First-principles data

dimethylaluminum chloride on clean Ir(111), adsorbed as the whole molecule, 0.98 per square nanometre / rev-vdW-DF2 (remark: the same calculation in r2SCAN+rVV10 missed its lab check; partly dissociated, with a bond stretched by over 18%) / adsorption energy relative to ½ [AlMe2Cl]2: -1.42 eV
α-cristobalite SiO2(101) with 4.9 single silanols per nm², reaction O-SiH2(NEt2)* + NH3 → O-SiH2(NH2)* + HNEt2 (co-reactant's ligand exchange; following O-H* + SiH2(NEt2)2 → O-SiH2(NEt2)* + HNEt2; the grafted Si is bonded to one O of the surface), 1.63 nm² cell / r²SCAN+rVV10 / Si-N bond length of the newly formed bond in the product: 1.72 Å / H-O bond length of the newly formed bond in the product: 0.99 Å
gaseous bis(1-dimethylamino-2-methyl-2-propoxo)tin (Sn(dmamp)2), O atom (bonded to C and Sn; one of 2 alike), isolated molecule / RPBE ΔSCF on r²SCAN+rVV10 geometries / O 1s CEBE (vs. vacuum, calibrated to one measured line): 535.08 eV / O 1s core-level shift with respect to O bound to 2 H atoms in gaseous H2O: -4.82 eV
freestanding (111)-oriented film of cubic HfO2 (P-43m, 3 cation layers thick), clean surface, symmetry-constrained / r²SCAN+rVV10 (remark: not checked against measurements; keeps its phase only while its symmetry is held) / surface excess stress parallel to the cell edge of length 7.16 Å (positive values indicate tension): 6.04 N/m / surface stress τ transverse to the 7.16 Å unit-cell edge (τ > 0 tensile): 6.03 N/m / absolute value of the shear surface stress τxy with x parallel to the 7.16 Å lattice vector: 0.01 N/m